When the Va_N^0 defect in Hf2CN (#160) (28-atom cell, μi = μi(pure element)) is calculated with hybrid DFT (HSE06) (remark: doubtful: it includes the strain energy of another functional's geometry), the formation enthalpy is 4.28 eV.
When a (11-20) slab of Fe-Pt-Pd-Ni compound FePtPdNi (#160) (thickness t = 8.0 Å) is calculated with DFT-PBEsol, the average nearest-neighbor distance is 2.514 angstrom, the distance between the top and bottom atomic planes of the slab is 6.705 angstrom and the shortest nearest-neighbor distance is 2.400 angstrom.
We ran DFT (LDA) on a (11-20) slab of Al2BP2As (#156) (thickness t = 9.2 Å) and found that its CBM depth below vacuum is 4.78 eV.
We ran hybrid DFT (HSE06) on a (101) slab of Fe-Al compound Fe2Al (#139) (thickness t = 13.6 Å) and found that its DOS within ~0.2 eV of EF is 0.249 states/eV per atom, its spin polarization ratio near the Fermi energy is 5.61 % and its maximum site-projected spin moment is 3.039 Bohr magnetons.
When the (100) surface of KAuO2 (Cmcm) (8.7 Å film) is calculated with PET-OMat-S (machine-learned potential), the surface energy σ is 0.18 J m-2.
We ran hybrid DFT (HSE06) on the Na_Ca defect in Ca-Sc-Ni-Al compound CaScNi2Al4 (#38) (1 of 4 replaced) and found that its DOS within ~0.4 eV of EF is 0.365 states/eV per atom.
We ran AM05 on the Nb_Pd defect in Pd (1 of 27 replaced) and found that its DOS within ~0.4 eV of EF is 1.440 states/eV per atom.
We ran TM on Zr4AsSe3S2 (#12) (remark: doubtful: it includes the strain energy of another functional's geometry) and found that its enthalpy of formation is -1.45 eV/atom.
When a (001) slab of TiNiP (titanium nickel phosphide) (#62) (thickness t = 13.7 Å) is calculated with hybrid DFT (HSE06) (remark: doubtful: it includes the strain energy of another functional's geometry), the surface energy σ is 2.49 J m-2.
When a (100) slab of ordered Mg0.4Cd0.2Zn0.4S (#119) (thickness t = 7.8 Å) is calculated with DFT (r2SCAN), the ionization potential is 6.33 eV.
We ran SevenNet-0 (machine-learned potential) on Sc3RhGaAl2Sn2 (#38) and found that its Debye temperature derived from elastic moduli is 211.7 K.
When the P_O defect (next to 2 Ca and 3 In) in CaIn2O4 (calcium indium oxide) (#63) (1 of 16 replaced) is calculated with SOGGA11 (remark: doubtful: it includes the strain energy of another functional's geometry), the substitution energy E_sub is 5.10 eV.
We ran HSE03+SOC on CuBSTe (#24) and found that its bulk modulus B is 81 GPa.
When the Sn_Bi defect in BiFeO3 (bismuth iron oxide) (#148) (1 of 8 replaced) is calculated with DFT-PBEsol, the substitution energy E_sub is -0.37 eV.
When RbBrCl2 (R-3m) is calculated with evGW0@PBEsol, the computed maximum gap around the Fermi energy is 5.339 eV and the computed highest occupied to lowest unoccupied eigenvalue gap is 5.339 eV.
When the La_Ca^0 defect in CaLa4Te5 (calcium lanthanum telluride) (#139) (50-atom cell, μi = μi(pure element)) is calculated with DFT-PBEsol, the formation enthalpy is 0.08 eV.
When the (100) surface of MgLaIrSi2 (I-4m2) (8.2 Å film) is calculated with N12, the surface energy σ is 1.66 J m-2.
We ran DFT (r2SCAN) on the Ga_Ta defect in Ta-Co compound Ta2Co (#140) (1 of 16 replaced) and found that its a is 6.063 angstrom, its cell parameter along the c axis is 4.959 angstrom, its mean dopant-site bond length (CN = 15) is 2.963 angstrom and its volumetric strain based on volume per atom is -0.676 %.
When the Va_Bi^0 defect (site 2 of 2) in Ba8Bi5Se (barium bismuth selenide) (#82) (28-atom simulation cell) is calculated with hybrid DFT (HSE06), the DOS within ~0.4 eV of EF is 0.100 states/eV per atom.
We ran DFT-PBEsol on a film with its surfaces parallel to the (10-11) planes of VB2 (vanadium boride) (thickness ≈ 8 Å, Ti substituted for the outermost V) and found that its WF is 4.46 eV.
When the H_i^0 defect in Ba-Au compound Ba3Au (#63) (24-atom simulation cell) is calculated with r2SCAN+SOC, the DOS within ~0.4 eV of EF is 1.071 states/eV per atom.
When a neutral Sb vacancy (site 1 of 3) in La2Pd3AuSb4 (P-4m2) (30-atom cell, from the pure elements) is calculated with PET-OMAD-S (machine-learned potential) (remark: doubtful: it relaxed to a cell whose proportions differ from the given one's by over 8%), the formation enthalpy is 0.90 eV.
When Bi substituting for Sb (next to 1 Al and 3 In) in In5AlAs4Sb2 (P1) (1 in 4) is calculated with optPBE-vdW, the computed highest occupied to lowest unoccupied eigenvalue gap is 0.000 eV.
When the Al_Ni^0 defect in Pt-Ni-Cu-Al compound Pt3Ni2CuAl6 (#65) (24-atom simulation cell) is calculated with DFT (r2SCAN), the max. displacement of host atoms is 0.137 angstrom.
When the F_O defect in Ti6NO (#148) (1 of 4 replaced) is calculated with DFT (r2SCAN), the substitution energy E_sub is 2.09 eV.
When GeSb2Te4 (#166) is calculated with DFT (LDA), the computed band-gap energy is 0.00 eV.
When TiTa2Ge3Si3 (#5) is calculated with DFT (r2SCAN), the a is 4.841 angstrom, the length of lattice vector b is 8.412 angstrom, the cell parameter along the c axis is 6.668 angstrom, the volumetric mass density is 8.707 g/cm3, the average nearest-neighbor distance is 2.607 angstrom and the conventional unit cell angle β is 90.15 °.
When Na substituting for Al in purple plague (AuAl2) (Fm-3m) (12.5% Na) is calculated with HSEsol+SOC, the DOS within ~0.4 eV of EF is 0.297 states/eV per atom.
We ran hybrid DFT (HSE06) on Li4LaSb3O8 (I4mm) and found that its volumetric mass density is 4.965 g/cm3, its average nearest-neighbor distance is 2.034 angstrom, its a is 4.784 angstrom, its cell parameter along the c axis is 19.28 angstrom, its avg. NN distance (La) is 2.147 angstrom and its avg. NN distance (Sb) is 1.911 angstrom.
We ran hybrid DFT (HSE06) on a (100) slab of Zr-Pd-In compound Zr6PdIn (#139) (thickness t = 8.8 Å) (remark: doubtful: it includes the strain energy of another functional's geometry) and found that its surface energy σ is 1.57 J m-2.
When the Zr_Mo defect in alpha-MoB2 (#191) (x_Zr = 12.5%) is calculated with r2SCAN+D3(BJ), the DOS within ~0.4 eV of EF is 0.424 states/eV per atom.
We ran MACE-MPA-0 (machine-learned potential) on In substituting for Sn in SnGeS2Se2 (P21/m) (1 in 4) (remark: doubtful: it includes the strain energy of another functional's geometry) and found that its substitution energy E_sub is 0.15 eV.